LAK + Landauer transport gives interstitial O impurity at the asymmetric Σ75 grain boundary (3 -4 0)/(2 -11 10) of bcc Mo, misorientation angle 52.2° (position 11 in the MLIP stability order of 142 sites (most stable = 1), coverage of 0.67 solute atoms per nm²) (remark: the same calculation in r2SCAN missed its lab check on pure metals' clean boundaries) a solute contribution to the specific grain boundary resistance of 0.068 fΩ m², an areal resistance of 1.07 fΩ m², a mean electron reflectivity seen from the (3 -4 0) grain of 55.1 %, a mean electron reflectivity seen from the (2 -11 10) grain of 54.4 % and a specific Landauer conductance (per unit area) of 0.5138 ×10¹⁵ S/m².

r2SCAN + Landauer transport gives chlorine impurity at the Σ5 (210)[001] symmetric tilt boundary in fcc copper (Cu-site substitution, solute areal density 1.17 nm⁻²) (remark: this method missed its lab check on pure metals' clean boundaries; may not be converged) a solute contribution to the specific grain boundary resistance of 0.176 fΩ m², an areal resistance of 0.317 fΩ m², an electron reflection coefficient R (mean) of 26.8 % and a specific Landauer conductance (per unit area) of 0.8470 ×10¹⁵ S/m².

LAK + Landauer transport predicts that the Cu-decorated (11-21)[1-100] symmetric tilt grain boundary in hcp Ru (Ru-site substitution, solute areal density 4.77 nm⁻²) (remark: the same calculation in r2SCAN missed its lab check on pure metals' clean boundaries; may not be converged) has a solute contribution to the specific grain boundary resistance of 0.181 fΩ m², an areal resistance of 0.579 fΩ m², an electron reflection coefficient R (mean) of 47.7 % and a specific Landauer conductance (per unit area) of 0.8237 ×10¹⁵ S/m².

r2SCAN + Landauer transport predicts that the CsCl-type NiAl Σ3 (112)[1-10] symmetric tilt boundary with interstitial O (GB solute coverage = 2.49 atoms nm⁻²) (remark: this method missed its lab check on pure metals' clean boundaries) has a solute contribution to the specific grain boundary resistance of 0.264 fΩ m², an areal resistance of 0.554 fΩ m², an electron reflection coefficient R (mean) of 36.7 % and a specific Landauer conductance (per unit area) of 0.6622 ×10¹⁵ S/m².

r2SCAN + Landauer transport gives the Cl-doped asymmetric Σ75 (3 -4 0)/(2 -11 10) grain boundary (52.2°) in CsCl-type RuAl (lowest-energy configuration found, 3.0 solute atoms/nm²) (remark: this method missed its lab check on pure metals' clean boundaries; the solute changed the boundary's structure; a lower structure may exist) a solute contribution to the specific grain boundary resistance of 0.64 fΩ m², an areal resistance of 1.98 fΩ m², a mean electron reflectivity seen from the (3 -4 0) grain of 72.9 %, a mean electron reflectivity seen from the (2 -11 10) grain of 73.0 % and a specific Landauer conductance (per unit area) of 0.3678 ×10¹⁵ S/m².